Computed values

We ran DFT (r2SCAN) on LaRuIn4 (Cmcm) and found that its 450 nm reflectance is 53 %, its 550 nm reflectance is 58 %, its 633 nm reflectance is 58 % and its 650 nm reflectance is 58 %.

We ran DFT (r2SCAN) on Ba2Mg12Zn5 (R-3m) and found that its DOS at EF is 0.51 per eV per atom.

When Ca3SeO6 (P2_1/c) is calculated with DFT (r2SCAN), the ∂Eg/∂p is 36.4 meV/GPa, the calculated hydrostatic deformation potential of the gap (dE_g/dlnV) is -4.88 eV, the calculated V(∂Eg^dir/∂V) is -5.01 eV and the modulus of hydrostatic compression is 134 GPa.

When potassium tetraperoxovanadate (I-42m) is calculated with DFT (r2SCAN), the density of states effective mass for electrons is 5.1 m₀, the Nc at room temperature is 2.9e+20 per cm³, the energy difference between the first and second conduction bands is 1.95 eV, the hole eff. mass is 5.7 m₀, the density of states effective mass of holes is 8.6 m₀ and the VB effective density of states at room temperature is 6.3e+20 per cm³.